When ordered InAs0.8Sb0.2 (I-4) (+3.6% shear, axes [001] and [110]) is calculated with PET-OMat-S (machine-learned potential) (remark: without LO-TO splitting), the highest phonon wavenumber at q = 0 (without LO–TO splitting) is 206 cm^-1.
When ordered Cd0.8Zn0.2S (R3m) is calculated with DFT (LDA) (remark: doubtful: it includes the strain energy of another functional's geometry), the formation energy from the elements is -0.68 eV per atom.